| Crystal | System | Theory | Surface energy [J/m2] |
|---|---|---|---|
| C40 TiSi₂ | (112̄1) surface | r²SCAN | 1.77 |